Computed values

AgGa3AsPSe2 [P1]; OFR2; calculated band gap 0.40 eV
FeRh2Te4 [P-1]; PBEsol; crystal density 8.903 g/cm3; average distance from each atom to its closest neighbor 2.606 Å; lattice constant a 3.940 Å; cell length b 6.554 Å; c 6.738 Å; average distance from the Te site to its first coordination shell 2.644 Å
SrCa3SiGe [Pmc21]; r2SCAN; energy per atom referenced to the Pm atomic arrangement 0.475 meV/atom
Mn2CoPdNi2 [P4/mmm], at 4 GPa; HSE06 (remark: doubtful: the cell isn't fully relaxed); volume per atom 13.1 Å3/atom
SnPbCd2Br4I4 [P-1], +2.25% biaxial strain in the (100) plane, other dimensions held; rVV10; m_e* 0.34 m_0
NiPt2Cu5 [Pmmm]; r2SCAN; volume per atom 12.5 Å3/atom
GeSc4Se7 [P-3m1], +2.25% uniaxial strain along [11-20], other dimensions held; r2SCAN+rVV10; average distance from each atom to its closest neighbor 2.674 Å; min. Se–1NN distance 2.607 Å; maximum distance from Se to its first-shell neighbors 2.895 Å
Co6AgCu [C2/m]; WC; net spin moment 1.26 μ_B/atom
LiZrPtGa [F-43m]; r2SCAN; formation energy from the elements -0.94 eV/atom
AlB3N3P [Amm2]; SevenNet-0 (machine-learned potential); formation energy from the elements -0.50 eV/atom
Ta7Co6 [R-3m], at 3 GPa; r2SCAN; change in cell volume -1.195 %
CsInHgSe2 [Cmme]; LDA+SOC; volume per atom 32.3 Å3/atom
C7H3F2As [P21/m]; rVV10; calculated min. direct gap 2.325 eV
SnGe3O8 [C2/m], -1% uniaxial strain along [100]; HSE06@PBE; calculated min. direct gap 3.175 eV
In2AlPAs2 [P3m1], at 6 GPa; r2SCAN (remark: doubtful); m_e* 0.10 m_0
MnNi5 [Cmmm]; PBEsol; formation energy from the elements -0.05 eV/atom
Y2FeCoGe4 [P1]; r2SCAN; volume per atom 17.6 Å3/atom
HfW4Si3C8 [P3m1], -1.5% biaxial strain in the (0001) plane; r2SCAN; volume per atom 12.0 Å3/atom
KOsOCl4 [C2/m], +1.6% uniaxial strain along [010], other dimensions held; r2SCAN+D3(BJ); calculated band gap 0.00 eV
PbH3F [Pnma]; HSE06+D3; calculated band gap 5.63 eV
C10H10Br2N2 [P-1], at 4 GPa; rVV10; volume per atom 9.6 Å3/atom
Pd2AgCu2In [P-6m2], at 8 GPa; HSE06; DOS within ~0.2 eV of E_F 0.245 states/eV per atom
La4Y4SnGe3S2 [Amm2]; r2SCAN; formation energy from the elements -1.12 eV/atom
Sc4RuPd2Zn [R-3m]; PBEsol; elastic constant C33 187.7 GPa; elastic constant C44 48.19 GPa; Hill-averaged Poisson ratio 0.321; longitudinal wave velocity of the polycrystalline aggregate 5.188 km s⁻¹; transverse sound velocity v_t of the polycrystalline aggregate 2.667 km s⁻¹; Θ_D (elastic) 344.7 K